Simulation summary

Task: estimate the HSE06+D3(BJ) result for VWSe3Te (space group P3m1, #156) (constrained to the NbWSe3Te lattice).
Answer: calculated band gap 0.36 eV

Q: What does DD-RSH-CAM give for CaSnF6 (space group P312) (at 16 GPa)?
A: The calculated band gap is 12.46 eV.

Q: What does HSE12 give for Rb2LiInF6 (space group Fm-3m, #225)?
A: The calculated band gap is 8.45 eV.

Q: What does mBJ give for CdZn5O6 (space group P31m, #157)?
A: The calculated band gap is 2.25 eV.

Q: What does DFT-HSE06 give for K2MgTe2 (space group Ibam)?
A: The calculated band gap is 3.17 eV.

Task: estimate the DFT-HSE06 result for VTaC (space group P21/m, #11).
Answer: calculated band gap 0.00 eV

Task: estimate the GAM result for Hg3SSe2 (space group P3m1, #156).
Answer: calculated band gap 0.00 eV

Task: estimate the DFT-HSE06 result for RbNaCd2P2 (space group P4mm, #99).
Answer: calculated band gap 0.83 eV

Task: estimate the DD-RSH-CAM result for YLuH4S4Cl2 (space group Pm).
Answer: calculated band gap 4.34 eV

Q: What does vdW-DF-cx give for AlSiCN (space group P3m1, #156) ((0001) in-plane biaxial strain of -2.4%)?
A: The calculated band gap is 2.98 eV.

Q: What does LDA (VWN) give for Mg4CuGa (space group I422, #97) ((100) in-plane biaxial strain of +3%)?
A: The calculated band gap is 0.00 eV.

Q: What does DFT (LDA) give for NbMoW2 (space group P4/mmm)?
A: The calculated band gap is 0.00 eV.

Task: estimate the DFT-r2SCAN result for Ga4AlBN6 (space group R3) (+1% uniaxial strain along [0001]).
Answer: calculated band gap 3.10 eV

Q: What does DFT-HSE06 give for W2O2Cl3F3 (space group Pm)?
A: The calculated band gap is 0.00 eV.

Q: What does DFT-HSE06 give for half-Heusler TiCoSb (space group F-43m) (-3% uniaxial strain along [110], other dimensions held)?
A: The calculated band gap is 1.32 eV.

Q: What does DFT-HSE06 give for Bi2TiO5 (space group Cmc21, #36)?
A: The calculated band gap is 3.87 eV.